Calculated properties

compound & symmetry & case & method & substitution energy [eV] \\
\hline
Pb$_{3}$InZr$_{5}$ & P6$_{3}$/mcm, hexagonal & Sn$_{In}$ defect, 1-in-4 replacement & HSE06 & -0.6 \\